r²SCAN predicts that Y₃FeZn (C2/m) has a shear modulus G of 19.1 GPa, a Young's modulus (Y) of 51.0 GPa, a Poisson's coefficient ν of 0.33, a mass density of 5.14 g/cm³, an inverse volume compressibility of 51.0 GPa and an elastic anisotropy index Aᵁ of 0.93.

r²SCAN predicts that the 99Ru Mössbauer spectrum of La6RuZn2 (Amm2) has a ruthenium isomer shift referenced to metallic ruthenium of 0.13 mm/s, a Ru quadrupole coupling constant of -0.74 mm/s, a main component Vzz of the EFG tensor at Ru of -9.54 ×10²¹ V/m² and an asymmetry parameter of the electric field gradient at Ru of 0.66.

r²SCAN+rVV10 predicts that C4H2Cl2N2 (P21/c) has a formation enthalpy of -0.04 eV per atom.

r²SCAN predicts that ZrPd₆Pt₅ (Immm) has an Im ε_inter at ħω = 0.5 eV of 131, an Im ε_inter at ħω = 0.75 eV of 82, an Im ε_inter at ħω = 1 eV of 64, an Im ε_inter at ħω = 1.25 eV of 47, an Im ε_inter at ħω = 1.5 eV of 36 and an Im ε_inter at ħω = 2 eV of 25.

r²SCAN predicts that Hf₂Pd₉Pt (P4/mmm) has a dNN(Hf–Pd) of 2.74 Å, a dNN(Pd–Pd) of 2.79 Å and a dNN(Pd–Pt) of 2.80 Å.

r²SCAN+U gives Sr₇CaCoFe₇O₂₄ (R3m) an occupation n_3d per Co atom of 6.9, a band center ε_3d − EF of occupied Co states of -3.70 eV, an occupation n_3d per Fe atom of 5.6, a band center ε_3d − EF of occupied Fe states of -5.97 eV, an occupation n_2p per O atom of 5.1 and a band center ε_2p − EF of occupied O states of -2.56 eV.

r²SCAN gives MoCr₄Pt (F4̄3m) a Cr spin moment magnitude (with SOC) of 0.79 μ_B.

r²SCAN predicts that SrZnCr₂O₈ (R3̄) has an energy separation between the two highest valence bands of 0.01 eV.

r²SCAN+U+rVV10 gives Cr₂XeF₁₀ (P1̄) a formation enthalpy of -2.16 eV per atom.

r²SCAN predicts that Sc3IrO (Pm-3m) has a wavelength of the dip in R(λ) of 540 nm and a reflectivity at the dip of 44 %.

r²SCAN+U predicts that PuTaO₆ (C2/m) has an average QTAIM atomic volume of Pu of 13.1 Å^3, an average QTAIM atomic volume of Ta of 9.1 Å^3 and an average QTAIM atomic volume of O of 15.4 Å^3.

r²SCAN predicts that CsRbZrF₆ (P3̄1c) has a formation energy relative to the convex hull of 43 meV/atom, an E_coh of 5.02 eV per atom and a mass density of 3.37 g/cm³.

r²SCAN+rVV10 predicts that Rb₃PbNp₃Se₈ (R3̄m) has a dNN(Np–Se) of 2.86 Å, a dNN(Pb–Se) of 3.04 Å and a dNN(Rb–Se) of 3.42 Å.

r²SCAN+rVV10 gives Tl2Ca3F8 (C2/m) an effective mass of holes in the b direction of 3.3 m₀, a hole effective mass at 5° from the normal to the bc plane of 3.6 m₀ and a hole effective mass at 5° from the c axis of 4.2 m₀.

r²SCAN+rVV10 gives KZnCrTe3 (P21/m) a Cr spin moment magnitude (with SOC) of 3.22 μ_B and a net spin moment with SOC of 3.01 μB per formula unit.

r²SCAN+rVV10 predicts that La₆P₃SeS₂ (C2/m) has a CIELAB lightness L* of 53, a CIELAB a* of -10, a b* of -11 and a C* (CIELAB color) of 15.

r²SCAN gives Ag3SF (R3) a K/G of 4.66, a compressional wave velocity of 3.13 km s⁻¹, a S-wave velocity VS of 1.28 km s⁻¹, an average sound speed v_avg of 1.45 km s⁻¹, a characteristic Debye temperature Θ of 160 K and a κL,min of 0.44 W/m-K.

r²SCAN predicts that Ti₄GeSb₇ (Pm) has a main component Vzz of the EFG tensor at Ge of -14.3 ×10²¹ V/m², an asymmetry parameter of the electric field gradient at Ge of 0.19, a size of the Ge NMR quadrupolar coupling CQ of 67.7 MHz and a highest Ge NQR frequency of 11.2 MHz.

r²SCAN gives sodalite-type Cd₄Al₆O₁₂Te a hydrostatic pressure coefficient of the energy gap of 51.7 meV/GPa, a calculated V(dE_g/dV) of -5.54 eV, a calculated direct-gap volume deformation potential aV of -5.68 eV and an inverse volume compressibility of 107 GPa.

r²SCAN+rVV10 predicts that C₁₂H₁₀CuN₂O₆ (Cc) has a K/G of 2.21, a compressional wave velocity of 4.41 km s⁻¹, a S-wave velocity VS of 2.34 km s⁻¹, an average sound speed v_avg of 2.62 km s⁻¹, a characteristic Debye temperature Θ of 372 K and a κL,min of 1.2 W/m-K.

r²SCAN predicts that LaNi₄In (Cmmm) (remark: metallic, and in good metals electrons carry most of the heat) has a K/G of 2.39, a compressional wave velocity of 4.83 km s⁻¹, a S-wave velocity VS of 2.50 km s⁻¹, an average sound speed v_avg of 2.80 km s⁻¹, a characteristic Debye temperature Θ of 332 K and a κL,min of 0.87 W/m-K.

r²SCAN+rVV10 gives MnAuTe₄ (C2/m) an occupation n_5p per Te atom of 4.3 and a band center ε_5p − EF of occupied Te states of -3.20 eV.

r²SCAN gives CsKC₄N₆ (C2/c) a main component Vzz of the EFG tensor at Cs of -6.92 ×10²¹ V/m², an asymmetry parameter of the electric field gradient at Cs of 0.52, a size of the Cs NMR quadrupolar coupling CQ of 0.574 MHz, a highest Cs NQR frequency of 0.119 MHz, a main component Vzz of the EFG tensor at K of -0.90 ×10²¹ V/m² and an asymmetry parameter of the electric field gradient at K of 0.99.

r²SCAN+rVV10 gives Mg5Te4S (P3m1) a calculated lowest direct energy gap with spin–orbit effects of 1.90 eV.